Relaxed structures from a DFT study of S on Te's site at the Zn core of the 30° Shockley partial in ZnTe (F-43m)

They can include metastable forms and reference structures, such as a clean host or a free molecule. Learned potentials proposed many of the starting structures, and made any amorphous part.

The defect in the dipole's cell (STe287Zn288, charge +2), relaxed in r2SCAN:
576
Lattice="23.1802 -21.2111 1.0321 21.8721 21.2111 -1.1864 0 0 17.2967" pbc="T T T"
Te 11.879 10.126 -0.567
Zn 14.388 11.003 -0.453
Zn 29.391 11.039 -0.529
Te 29.385 13.667 -0.484
Te 16.927 6.591 -0.393
Zn 19.428 7.475 -0.353
Zn 26.93 7.514 -0.409
Te 19.413 10.127 -0.381
Te 26.907 10.149 -0.429
Zn 21.911 11.014 -0.376
Te 14.417 13.671 -0.443
Zn 16.932 14.541 -0.363
Zn 24.422 14.556 -0.378
Zn 24.526 3.974 -0.268
Te 24.454 6.614 -0.349
Te 21.925 13.664 -0.349
Te 24.466 17.204 -0.298
Zn 19.511 18.095 -0.254
Te 27.248 -0.448 -0.057
Zn 22.228 0.439 -0.084
Zn 29.682 0.509 -0.065
Te 17.423 -3.985 0.149
Zn 27.436 -3.098 0.146
Te 15.007 -7.522 0.348
Te 32.574 -3.898 0.27
Zn 12.443 -3.146 0.339
Zn 32.564 -6.596 0.373
Zn 10.005 -6.682 0.582
Te 9.984 -4.064 0.654
Te 40.172 -4.011 0.748
Zn 35.09 -3.082 0.653
Zn 5.09 -3.11 0.833
Te 42.835 -0.458 0.924
Te 5.203 -0.455 0.997
Te 35.287 -0.361 0.958
Zn 40.367 0.454 0.969
Zn 2.742 0.469 1.051
Te 40.543 3.097 1.184
Zn 5.508 3.988 1.298
Zn 35.464 4.04 1.355
Te 35.638 6.659 1.403
Zn 33.168 1.007 1.542
Zn 8.101 7.486 1.483
Te 10.692 3.003 1.578
S 33.177 3.3 1.579
Zn 30.661 7.572 1.606
Te 30.652 10.188 1.62
Zn 13.178 3.934 1.72
Te 13.156 6.593 1.669
Te 28.197 6.641 1.745
Te 15.653 10.131 1.719
Zn 25.654 11.029 1.741
Zn 28.151 14.555 1.696
Zn 28.232 4.008 1.825
Te 20.699 6.605 1.819
Zn 15.661 7.472 1.756
Zn 23.188 7.492 1.81
Te 23.165 10.137 1.785
Zn 18.159 11.008 1.777
Te 18.181 13.664 1.798
Te 25.659 13.671 1.773
Zn 20.686 14.55 1.819
Te 18.278 3.074 1.869
Te 25.787 3.083 1.905
Zn 20.77 3.958 1.898
Te 20.742 17.203 1.898
Zn 23.247 18.107 1.881
Te 15.986 -0.468 2.079
Te 23.494 -0.454 2.095
Te 31.042 -0.35 2.113
Zn 11.155 0.377 2.06
Zn 18.465 0.434 2.054
Zn 25.962 0.447 2.08
Te 26.157 -18.1 2.291
Zn 21.179 -17.207 2.317
Te 21.167 -3.979 2.263
Te 28.761 -3.93 2.334
Zn 16.161 -3.106 2.304
Zn 23.655 -3.099 2.255
Te 21.249 -14.564 2.391
Te 28.754 -14.57 2.409
Zn 23.755 -13.675 2.377
Te 23.778 -11.023 2.394
Zn 18.769 -10.154 2.428
Zn 26.284 -10.143 2.417
Te 18.744 -7.511 2.401
Te 26.281 -7.483 2.377
Zn 21.235 -6.626 2.354
Zn 28.787 -6.607 2.431
Zn 31.274 -3.059 2.386
Zn 16.277 -13.682 2.476
Te 31.302 -11.056 2.504
Te 16.274 -11.045 2.509
Zn 13.753 -6.666 2.523
Te 13.707 -4.037 2.47
Zn 33.809 -10.177 2.608
Te 33.825 -7.495 2.556
Zn 11.28 -10.17 2.674
Te 11.268 -7.548 2.715
Zn 36.342 -6.646 2.737
Te 36.388 -3.967 2.801
Zn 8.79 -3.119 2.855
Zn 38.931 -3.119 2.911
Te 6.303 -4.016 2.969
Te 8.846 -0.484 3.045
Te 39.083 -0.457 3.108
Zn 36.648 0.509 3.137
Zn 44.096 0.455 3.1
Te 1.52 -0.448 3.215
Zn 6.429 0.505 3.159
Zn 39.302 4.013 3.337
Te 36.778 3.13 3.44
Te 6.776 3.122 3.461
Zn 9.351 3.964 3.639
Zn 31.999 4.054 3.573
Zn 34.425 7.569 3.581
Te 9.351 6.616 3.67
Te 31.945 6.67 3.718
Zn 11.875 7.464 3.811
Te 11.883 10.138 3.759
Zn 29.392 11.045 3.799
Te 29.391 13.674 3.841
Te 14.511 3.07 3.923
Te 16.936 6.607 3.935
Zn 26.93 7.515 3.907
Te 19.416 10.134 3.944
Te 26.908 10.151 3.894
Zn 14.391 11.01 3.871
Zn 21.913 11.019 3.95
Te 14.416 13.678 3.875
Zn 24.424 14.561 3.947
Te 29.553 3.134 3.956
Zn 17.007 3.96 4.015
Te 24.453 6.614 3.973
Zn 19.436 7.485 3.975
Te 21.927 13.669 3.976
Zn 16.931 14.541 3.96
Te 24.472 17.21 4.028
Te 22.046 3.078 4.076
Zn 24.52 3.974 4.056
Zn 19.507 18.095 4.069
Te 19.737 -0.452 4.238
Zn 22.216 0.438 4.234
Zn 29.671 0.518 4.233
Te 12.373 -0.503 4.339
Te 27.243 -0.447 4.261
Zn 14.805 0.454 4.255
Te 24.94 -3.971 4.433
Zn 19.899 -3.095 4.413
Te 22.406 -18.108 4.468
Zn 24.921 -17.21 4.462
Te 24.997 -14.562 4.535
Te 22.501 -7.499 4.52
Zn 24.999 -6.624 4.526
Te 17.42 -3.986 4.471
Zn 27.435 -3.097 4.467
Te 17.508 -14.564 4.623
Zn 20.011 -13.675 4.558
Zn 27.514 -13.689 4.575
Te 20.021 -11.031 4.584
Te 27.539 -11.03 4.585
Zn 22.52 -10.148 4.554
Te 30.059 -7.492 4.608
Zn 17.49 -6.629 4.563
Te 32.588 -3.904 4.599
Zn 12.454 -3.127 4.624
Zn 15.036 -10.158 4.683
Zn 30.054 -10.17 4.66
Te 15.008 -7.527 4.676
Zn 32.564 -6.6 4.694
Te 12.538 -11.024 4.819
Zn 10.019 -6.688 4.897
Te 10.011 -4.065 4.962
Zn 35.129 -3.14 4.98
Te 40.169 -4.011 5.069
Zn 5.098 -3.102 5.152
Te 42.825 -0.457 5.242
Te 35.377 -0.46 5.287
Te 5.256 -0.449 5.334
Zn 10.083 0.387 5.322
Zn 40.357 0.455 5.287
Zn 2.777 0.462 5.394
Te 40.52 3.1 5.487
Zn 5.523 3.982 5.632
Zn 35.681 4.086 5.663
Te 35.674 6.699 5.725
Te 10.582 3 5.8
Te 33.173 3.273 5.843
Zn 8.111 7.466 5.844
Zn 33.177 0.714 5.859
Zn 30.673 7.532 5.907
Te 30.661 10.161 5.931
Zn 13.141 3.856 6.03
Te 13.127 6.541 5.992
Te 15.642 10.114 6.043
Zn 28.149 14.551 6.022
Zn 28.263 4.013 6.12
Te 20.704 6.607 6.144
Te 28.2 6.64 6.062
Zn 15.634 7.447 6.08
Zn 23.193 7.494 6.135
Te 23.166 10.137 6.11
Zn 18.149 10.997 6.102
Zn 25.655 11.026 6.065
Te 18.175 13.656 6.122
Te 25.657 13.668 6.097
Zn 20.68 14.545 6.144
Te 18.29 3.077 6.2
Te 25.806 3.086 6.216
Zn 20.778 3.962 6.227
Te 20.737 17.199 6.221
Zn 23.242 18.103 6.205
Te 16.03 -0.468 6.43
Te 23.491 -0.45 6.414
Te 30.965 -0.441 6.428
Zn 18.497 0.439 6.396
Zn 25.961 0.449 6.4
Te 26.169 -18.103 6.618
Zn 21.161 -17.21 6.631
Te 21.168 -3.974 6.584
Zn 16.156 -3.114 6.629
Zn 23.657 -3.095 6.577
Te 21.242 -14.567 6.711
Te 28.76 -14.576 6.745
Zn 23.749 -13.679 6.697
Te 23.771 -11.029 6.716
Zn 26.276 -10.153 6.737
Te 18.749 -7.5 6.724
Te 26.268 -7.497 6.699
Zn 21.24 -6.621 6.677
Te 28.733 -3.967 6.656
Zn 31.241 -3.115 6.709
Zn 16.302 -13.652 6.803
Te 31.303 -11.069 6.841
Te 16.289 -11.024 6.835
Zn 18.782 -10.141 6.752
Zn 13.749 -6.649 6.842
Zn 28.773 -6.633 6.751
Te 13.693 -4.019 6.791
Zn 33.805 -10.179 6.935
Te 33.824 -7.499 6.881
Zn 11.279 -10.165 6.998
Te 11.265 -7.541 7.044
Zn 36.346 -6.669 7.07
Te 36.402 -3.998 7.144
Zn 8.789 -3.155 7.14
Zn 38.938 -3.128 7.24
Te 6.297 -4.023 7.294
Te 8.949 -0.568 7.427
Te 39.106 -0.466 7.441
Zn 44.083 0.457 7.415
Te 1.502 -0.451 7.526
Zn 6.509 0.437 7.539
Zn 36.674 0.502 7.469
Zn 39.348 4.012 7.682
Te 6.777 3.072 7.801
Te 36.843 3.123 7.796
Zn 34.433 7.566 7.908
Zn 9.358 3.825 7.989
Te 9.365 6.525 8.014
Zn 31.896 4.106 8.063
Te 31.933 6.71 8.069
Zn 11.866 7.448 8.131
Te 11.878 10.123 8.081
Zn 29.399 11.025 8.113
Te 14.474 3.04 8.247
Zn 26.936 7.51 8.234
Te 26.911 10.145 8.217
Zn 14.388 10.997 8.196
Te 14.418 13.663 8.206
Te 29.388 13.656 8.162
Te 29.496 3.113 8.304
Zn 16.978 3.937 8.332
Te 16.927 6.592 8.256
Te 24.459 6.612 8.297
Zn 19.428 7.475 8.297
Te 19.412 10.127 8.268
Zn 21.91 11.014 8.275
Te 21.924 13.664 8.301
Zn 16.931 14.536 8.286
Zn 24.421 14.555 8.272
Te 22.059 3.079 8.4
Zn 24.536 3.972 8.373
Te 24.465 17.203 8.351
Zn 19.512 18.093 8.395
Zn 14.694 0.402 8.535
Te 12.246 -0.579 8.585
Te 19.754 -0.452 8.573
Te 27.232 -0.457 8.584
Zn 22.229 0.439 8.563
Zn 29.668 0.495 8.566
Zn 19.902 -3.096 8.737
Te 22.395 -18.107 8.783
Zn 24.912 -17.21 8.777
Te 22.499 -7.5 8.845
Te 17.423 -3.984 8.796
Te 24.933 -3.976 8.757
Zn 27.428 -3.108 8.792
Te 17.52 -14.562 8.949
Te 24.99 -14.562 8.856
Zn 20.019 -13.673 8.885
Zn 27.503 -13.683 8.895
Te 20.024 -11.029 8.909
Te 27.534 -11.027 8.907
Zn 22.523 -10.149 8.88
Te 30.055 -7.489 8.931
Zn 17.491 -6.626 8.889
Zn 24.997 -6.629 8.851
Te 32.583 -3.913 8.922
Zn 15.037 -10.151 9.006
Zn 30.047 -10.159 8.98
Te 15.007 -7.52 8.995
Zn 32.565 -6.605 9.02
Zn 12.443 -3.147 8.987
Te 12.541 -11.025 9.14
Zn 10.006 -6.684 9.23
Te 9.984 -4.066 9.302
Zn 35.124 -3.142 9.301
Te 40.174 -4.016 9.399
Zn 5.089 -3.111 9.483
Te 5.201 -0.456 9.646
Te 35.368 -0.455 9.604
Te 42.842 -0.46 9.573
Zn 40.375 0.452 9.62
Zn 2.74 0.468 9.7
Te 40.551 3.096 9.83
Zn 5.503 3.986 9.946
Zn 35.684 4.092 9.987
Te 35.678 6.702 10.052
Zn 8.098 7.482 10.131
Zn 33.172 0.725 10.191
Te 10.692 3.002 10.227
Te 33.175 3.284 10.241
Te 13.155 6.593 10.318
Zn 30.664 7.556 10.255
Te 30.656 10.177 10.267
Zn 28.155 14.547 10.343
Zn 13.178 3.934 10.369
Te 28.199 6.636 10.393
Zn 15.661 7.472 10.405
Te 15.652 10.131 10.371
Te 23.168 10.134 10.433
Zn 18.157 11.007 10.426
Zn 25.659 11.024 10.389
Te 18.179 13.663 10.449
Te 25.661 13.667 10.421
Te 18.285 3.076 10.518
Zn 20.78 3.957 10.548
Zn 28.239 4.007 10.468
Te 20.703 6.604 10.467
Zn 23.194 7.489 10.459
Zn 20.684 14.549 10.469
Te 20.741 17.202 10.549
Zn 23.246 18.107 10.531
Te 25.79 3.081 10.552
Te 15.988 -0.467 10.728
Te 23.493 -0.454 10.743
Zn 11.155 0.376 10.708
Zn 18.468 0.435 10.703
Zn 25.961 0.443 10.728
Te 30.966 -0.444 10.757
Te 26.151 -18.1 10.938
Te 21.166 -3.976 10.911
Zn 23.653 -3.099 10.903
Zn 21.184 -17.21 10.964
Te 21.249 -14.566 11.039
Zn 23.754 -13.68 11.025
Te 23.774 -11.029 11.043
Te 18.748 -7.501 11.049
Te 26.268 -7.499 11.025
Zn 21.239 -6.622 11.003
Te 28.731 -3.971 10.981
Zn 16.162 -3.105 10.952
Zn 31.24 -3.12 11.032
Te 28.751 -14.572 11.057
Zn 16.307 -13.65 11.125
Zn 26.278 -10.155 11.065
Zn 18.782 -10.141 11.076
Zn 28.773 -6.638 11.079
Te 13.708 -4.037 11.118
Te 31.299 -11.06 11.153
Te 16.288 -11.021 11.158
Te 33.824 -7.503 11.206
Zn 13.753 -6.666 11.171
Zn 11.282 -10.173 11.322
Zn 33.807 -10.183 11.257
Te 11.269 -7.55 11.363
Zn 36.345 -6.668 11.395
Te 36.398 -3.997 11.467
Zn 8.789 -3.121 11.503
Te 6.304 -4.022 11.616
Zn 38.935 -3.128 11.564
Te 8.845 -0.486 11.692
Te 39.101 -0.465 11.762
Zn 6.428 0.505 11.807
Zn 36.669 0.504 11.788
Zn 44.096 0.455 11.752
Te 1.521 -0.448 11.865
Zn 39.35 4.013 12.009
Te 6.774 3.121 12.109
Te 36.844 3.124 12.123
Zn 34.433 7.567 12.238
Zn 9.35 3.963 12.287
Te 9.35 6.615 12.319
Te 31.934 6.712 12.408
Te 11.882 10.138 12.41
Zn 31.899 4.109 12.459
Zn 11.874 7.464 12.46
Te 26.912 10.146 12.544
Zn 14.391 11.008 12.525
Zn 29.399 11.033 12.451
Te 14.415 13.675 12.537
Te 29.394 13.665 12.49
Te 14.513 3.07 12.571
Te 29.498 3.113 12.641
Te 16.937 6.606 12.583
Te 24.459 6.61 12.624
Zn 19.437 7.484 12.622
Zn 26.937 7.51 12.563
Te 19.417 10.134 12.592
Zn 21.915 11.018 12.597
Te 21.928 13.668 12.624
Zn 16.931 14.54 12.612
Zn 24.425 14.56 12.594
Te 22.058 3.079 12.729
Zn 17.009 3.959 12.662
Zn 24.538 3.97 12.715
Te 24.473 17.209 12.676
Zn 19.507 18.094 12.721
Te 19.74 -0.451 12.888
Te 27.233 -0.457 12.911
Zn 22.22 0.438 12.885
Zn 14.806 0.454 12.903
Zn 29.668 0.495 12.894
Te 12.374 -0.503 12.986
Te 22.402 -18.108 13.122
Zn 24.918 -17.212 13.113
Te 17.421 -3.984 13.121
Te 24.932 -3.976 13.082
Zn 19.9 -3.093 13.062
Zn 27.426 -3.107 13.114
Te 24.996 -14.564 13.185
Zn 20.018 -13.672 13.209
Zn 27.512 -13.692 13.224
Te 20.024 -11.029 13.233
Te 27.537 -11.033 13.234
Zn 22.522 -10.149 13.203
Te 22.499 -7.5 13.169
Zn 17.491 -6.626 13.212
Zn 24.996 -6.628 13.175
Te 32.582 -3.913 13.246
Te 17.519 -14.561 13.273
Zn 15.037 -10.154 13.333
Zn 30.053 -10.175 13.31
Te 15.009 -7.523 13.326
Te 30.057 -7.499 13.258
Zn 32.563 -6.606 13.343
Zn 12.454 -3.128 13.272
Te 12.541 -11.023 13.468
Zn 10.02 -6.69 13.545
Te 10.011 -4.066 13.61
Zn 35.123 -3.136 13.625
Te 40.168 -4.012 13.726
Zn 5.099 -3.103 13.799
Te 35.369 -0.451 13.928
Te 42.826 -0.458 13.895
Zn 40.359 0.456 13.944
Te 5.257 -0.45 13.982
Zn 10.084 0.387 13.969
Zn 2.779 0.462 14.044
Te 40.529 3.099 14.17
Zn 5.524 3.983 14.281
Zn 35.684 4.084 14.316
Te 10.582 3 14.447
Te 35.676 6.698 14.379
Zn 33.175 0.723 14.529
Zn 8.111 7.467 14.493
Te 33.18 3.28 14.637
Te 13.127 6.542 14.64
Zn 30.671 7.538 14.598
Te 30.66 10.166 14.601
Zn 13.141 3.856 14.677
Te 28.201 6.637 14.724
Zn 15.635 7.446 14.729
Te 15.644 10.113 14.694
Zn 25.656 11.026 14.712
Te 25.658 13.667 14.744
Zn 28.149 14.551 14.667
Te 18.291 3.077 14.848
Zn 28.274 4.009 14.819
Te 20.705 6.607 14.792
Zn 23.194 7.493 14.782
Te 23.166 10.137 14.757
Zn 18.15 10.997 14.75
Te 18.177 13.656 14.772
Zn 20.682 14.545 14.792
Te 25.815 3.086 14.889
Zn 20.779 3.962 14.874
Te 20.739 17.198 14.87
Zn 23.243 18.103 14.852
Zn 18.497 0.438 15.044
Te 16.03 -0.468 15.079
Te 23.494 -0.45 15.066
Te 30.963 -0.441 15.084
Zn 25.966 0.447 15.056
Te 21.169 -3.974 15.234
Zn 23.657 -3.095 15.229
Te 26.17 -18.103 15.267
Zn 21.167 -17.21 15.294
Zn 23.75 -13.678 15.348
Te 26.267 -7.497 15.348
Zn 21.24 -6.62 15.327
Te 28.727 -3.968 15.303
Zn 16.156 -3.113 15.278
Zn 31.233 -3.113 15.349
Te 21.244 -14.566 15.364
Te 28.76 -14.576 15.395
Zn 16.303 -13.652 15.449
Te 23.771 -11.028 15.366
Zn 26.276 -10.153 15.387
Zn 18.783 -10.141 15.4
Te 18.749 -7.5 15.374
Zn 28.771 -6.634 15.398
Te 13.693 -4.018 15.44
Te 31.303 -11.067 15.492
Te 16.289 -11.024 15.483
Te 33.823 -7.494 15.533
Zn 13.749 -6.648 15.492
Zn 11.279 -10.164 15.648
Zn 33.806 -10.175 15.586
Te 11.265 -7.54 15.694
Zn 36.341 -6.649 15.725
Te 36.386 -3.972 15.805
Zn 8.789 -3.155 15.787
Te 6.298 -4.023 15.94
Zn 38.928 -3.12 15.89
Te 8.951 -0.568 16.074
Te 39.088 -0.457 16.092
Zn 36.658 0.52 16.123
Zn 44.084 0.457 16.066
Te 1.504 -0.451 16.176
Zn 6.51 0.438 16.186
Te 6.779 3.072 16.449
Zn 39.314 4.014 16.351
Te 36.794 3.135 16.486
Zn 9.359 3.826 16.637
Zn 34.426 7.573 16.561
Te 9.367 6.526 16.662
Te 31.944 6.683 16.753
Zn 11.867 7.45 16.78
Te 14.473 3.04 16.894
Zn 31.999 4.073 16.937
Te 29.555 3.127 16.997
Zn 16.977 3.937 16.978
Te 22.052 3.078 17.05
Te 12.246 -0.578 17.234
Te 19.754 -0.454 17.222
Zn 14.693 0.402 17.183
Te 22.404 -18.107 17.44
Zn 24.918 -17.209 17.429
Te 24.94 -3.971 17.408
Zn 19.902 -3.098 17.387
Te 24.993 -14.56 17.506
Zn 20.015 -13.674 17.535
Zn 27.505 -13.68 17.545
Zn 22.522 -10.148 17.529
Te 22.501 -7.498 17.494
Zn 17.49 -6.627 17.538
Zn 25 -6.624 17.501
Te 17.512 -14.563 17.599
Te 20.022 -11.031 17.558
Te 27.536 -11.023 17.556
Zn 30.048 -10.153 17.63
Te 30.056 -7.481 17.581
Zn 15.037 -10.153 17.655
Te 12.54 -11.022 17.79
